{"formula": "MgIn₂Se₂S₂", "sg": "P1, triclinic", "xc": "PET-MAD-S 1.6 (machine-learned potential)", "transverse speed of sound in a polycrystal [km/s]": 1.988, "elastic Debye temperature [K]": 219.3}
{"formula": "MgZnSn₂P₃Sb", "sg": "P1, triclinic", "xc": "SevenNet-0 (machine-learned potential)", "transverse speed of sound in a polycrystal [km/s]": 2.031, "elastic Debye temperature [K]": 228.4}
{"formula": "Cs2PtS2", "sg": "Immm", "xc": "PBEsol", "transverse speed of sound in a polycrystal [km/s]": 1.680, "elastic Debye temperature [K]": 183.9}
{"formula": "Rb2Li2SiO4", "sg": "C2/m", "xc": "PBEsol", "transverse speed of sound in a polycrystal [km/s]": 2.903, "elastic Debye temperature [K]": 425.9}
{"formula": "MgCd₃S₃Se", "sg": "Cm, monoclinic", "xc": "PET-OMAD-S (machine-learned potential)", "transverse speed of sound in a polycrystal [km/s]": 1.873, "elastic Debye temperature [K]": 215.0}
{"formula": "intermetallic TaNbRu₃", "sg": "Cmcm, orthorhombic", "xc": "PET-OMat-S (machine-learned potential)", "transverse speed of sound in a polycrystal [km/s]": 2.389, "elastic Debye temperature [K]": 318.3}
{"formula": "InAl3As2Sb2", "sg": "R3m", "xc": "PBEsol", "transverse speed of sound in a polycrystal [km/s]": 2.597, "elastic Debye temperature [K]": 286.0}
{"formula": "Zn₂AsN₃", "sg": "Cmc2₁, orthorhombic", "xc": "PBEsol", "transverse speed of sound in a polycrystal [km/s]": 3.753, "elastic Debye temperature [K]": 553.0}
{"formula": "Sc6AlGaN2", "sg": "Fm-3m", "xc": "PET-OMat-S (machine-learned potential)", "transverse speed of sound in a polycrystal [km/s]": 4.782, "elastic Debye temperature [K]": 608.9}
{"formula": "cadmium beryllium telluride CdBe₃Te₄", "sg": "Pmm2, orthorhombic", "xc": "HSE06", "transverse speed of sound in a polycrystal [km/s]": 2.444, "elastic Debye temperature [K]": 275.8}
{"formula": "intermetallic Zr₄CoAg", "sg": "P4/mmm, tetragonal", "xc": "PBEsol", "transverse speed of sound in a polycrystal [km/s]": 2.448, "elastic Debye temperature [K]": 305.8}
{"formula": "Ga2B3As3Sb2", "sg": "Imm2", "xc": "PBEsol", "transverse speed of sound in a polycrystal [km/s]": 3.202, "elastic Debye temperature [K]": 398.3}
{"formula": "KAgCdSeS", "sg": "P1̄, triclinic", "xc": "PBEsol", "transverse speed of sound in a polycrystal [km/s]": 1.268, "elastic Debye temperature [K]": 141.8}
{"formula": "intermetallic WNi₂Pt₂", "sg": "C2/m, monoclinic", "xc": "PET-OMat-S (machine-learned potential)", "transverse speed of sound in a polycrystal [km/s]": 2.365, "elastic Debye temperature [K]": 329.9}
{"formula": "Sr₂Ca₂Zn₂BiAs₃", "sg": "Cm, monoclinic", "xc": "PBEsol", "transverse speed of sound in a polycrystal [km/s]": 2.397, "elastic Debye temperature [K]": 267.7}
{"formula": "Cs₂PuBrCl₅", "sg": "Cm, monoclinic", "xc": "PET-OMat-S (machine-learned potential)", "transverse speed of sound in a polycrystal [km/s]": 0.951, "elastic Debye temperature [K]": 95.77}
{"formula": "Be₂Zn₃Se₃TeS", "sg": "Cm, monoclinic", "xc": "PBEsol", "transverse speed of sound in a polycrystal [km/s]": 2.696, "elastic Debye temperature [K]": 327.2}
{"formula": "YRhCoP2", "sg": "I-4m2", "xc": "PBEsol", "remark": "not the ground state", "transverse speed of sound in a polycrystal [km/s]": 3.405, "elastic Debye temperature [K]": 465.4}
{"formula": "La₆AsP₃Se₂", "sg": "C2, monoclinic", "xc": "SevenNet-0 (machine-learned potential)", "transverse speed of sound in a polycrystal [km/s]": 2.271, "elastic Debye temperature [K]": 248.1}
{"formula": "LaGaSe2", "sg": "P21", "xc": "HSE06", "transverse speed of sound in a polycrystal [km/s]": 2.414, "elastic Debye temperature [K]": 272.1}
{"formula": "Ta₂NbAsP₂", "sg": "Cc, monoclinic", "xc": "PET-MAD-S 1.6 (machine-learned potential)", "transverse speed of sound in a polycrystal [km/s]": 3.194, "elastic Debye temperature [K]": 415.9}
{"formula": "intermetallic Ti₃NbAl₂Ru₆", "sg": "C2/m, monoclinic", "xc": "PET-OMat-S (machine-learned potential)", "transverse speed of sound in a polycrystal [km/s]": 3.490, "elastic Debye temperature [K]": 474.6}
{"formula": "RbScGeBr5Cl", "sg": "P1", "xc": "PBEsol", "transverse speed of sound in a polycrystal [km/s]": 1.203, "elastic Debye temperature [K]": 123.2}
{"formula": "intermetallic TaTi₂Mo₉", "sg": "Immm, orthorhombic", "xc": "EAM (force field)", "transverse speed of sound in a polycrystal [km/s]": 3.238, "elastic Debye temperature [K]": 426.8}